Calculations on hcp Mg (-3.6% uniaxial strain along [11-20], other dimensions held) with AM05 (remark: doubtful) yield a ΔE vs. the undeformed cell of 6.330 meV per atom. Calculations on monoclinic Sc2SiGeO7 (Cm, #8) (-2.25% biaxial strain in the (001) plane) with r2SCAN meta-GGA yield a ΔE vs. the undeformed cell of 7.649 meV per atom and a half-trace of the in-plane stress tensor (compression negative) of -4.519 GPa. With HSE06 hybrid DFT, we obtain for tetragonal Al3BN2P2 (P-4m2, #115) (+0.8% biaxial strain in the (001) plane) a volume of 12.9 Å3/atom. Calculations on LaYPtCu (Amm2) with r2SCAN meta-GGA yield a volume of 23.5 Å3/atom. With r2SCAN meta-GGA, we obtain for monoclinic Rb4H2O2BrCl (Pm, #6) (remark: without LO-TO splitting) a highest Γ-point phonon frequency of 3770 cm⁻¹. Calculations on Zn5NiO6 (C2/m) (+3% shear strain between [100] and [010]) with AM05 yield a calculated bandgap of 0.34 eV. With DFT-LDA, we obtain for trigonal WMo2O8 (P-3m1, #164) (+3% biaxial strain in the (0001) plane) an electronic DOS in a window of about ±0.4 eV centered on the Fermi energy of 0.316 states/eV per atom. With HSE06 hybrid DFT, we obtain for orthorhombic ordered MoAs0.5P0.5 (Pmc2_1, #26) an electronic DOS in a window of about ±0.2 eV centered on the Fermi energy of 0.330 states/eV per atom. Calculations on HfCuGe (P4/nmm) with SevenNet-l3i5 (machine-learned potential) yield an enthalpy of formation of -0.51 eV atom⁻¹. With HISS+SOC, we obtain for Sr4S3Se (Pm-3m) a calculated bandgap of 3.67 eV. Calculations on Ba2ZnCd (Fm-3m) with DFT-LDA yield an electronic DOS in a window of about ±0.2 eV centered on the Fermi energy of 0.765 states/eV per atom and an average Fermi velocity of 4.928 10⁵ m/s. Calculations on cubic Ni2AuAg (Fm-3m, #225) with HSE06 hybrid DFT (remark: doubtful) yield a Poisson's ratio (Hill) of 0.262. Calculations on Cu2MgGeSSe3 (Cm) (at 2 GPa) with DFT-LDA yield a calculated lowest direct band-gap energy E_dir of 0.367 eV. Calculations on ZrSiO4 (I-4m2) with HSE06 hybrid DFT yield a calculated lowest direct band-gap energy E_dir of 4.937 eV. With MN12-SX, we obtain for orthorhombic ordered In0.2Ga0.4Al0.4As (Imm2, #44) a calculated lowest direct band-gap energy E_dir of 1.366 eV. Calculations on tetragonal Ti2NiAu (P4mm, #99) (-2.4% biaxial strain in the (100) plane) with HSE06 hybrid DFT yield an electronic DOS in a window of about ±0.2 eV centered on the Fermi energy of 0.492 states/eV per atom, an average Fermi velocity of 4.064 10⁵ m/s, a ΔE vs. the undeformed cell of 11.03 meV per atom and a half-trace of the in-plane stress tensor (compression negative) of -4.900 GPa. With r2SCAN+rVV10, we obtain for tetragonal PtSe (P4_2/mmc, #131) a calculated bandgap of 0.15 eV. Calculations on B3 BeS (+2% biaxial strain in the (111) plane, other dimensions held) with HSE06+BSE yield an index of refraction at 589 nm (excitons included) of 2.492. With HISS, we obtain for tetragonal Ba2ZnTe2F2 (P-4m2, #115) a calculated bandgap of 2.70 eV. Calculations on hexagonal K4Na2AsBi (P-6m2, #187) with HSE06 hybrid DFT yield a calculated bandgap of 0.40 eV. Calculations on tetragonal Hf2Pd3Ag (P4mm, #99) with HSE06 hybrid DFT yield a bulk modulus K of 156 GPa. Calculations on body-centered cubic Ta (+2% uniaxial strain along [001]) with r2SCAN meta-GGA yield a ρ(300 K) of 14.6 μΩ cm. As measured, unstrained Ta (bcc, Im-3m) has a resistivity of 13 μΩ cm (298 K). Calculations on Mg3CdF8 (Immm) with r2SCAN meta-GGA yield a volumetric mass density of 3.905 g/cc, a nearest-neighbor distance averaged over all atoms of 2.008 Å, a cell parameter a of 6.345 Å, a length of lattice vector b of 6.673 Å, a unit-cell parameter c of 6.776 Å and an average distance from Mg to its 6 nearest neighbors of 2.013 Å. With BLYP, we obtain for rhombohedral LiNbS3 (R3c, #161) a hole effective mass (harmonic mean over directions) of 0.832 mₑ.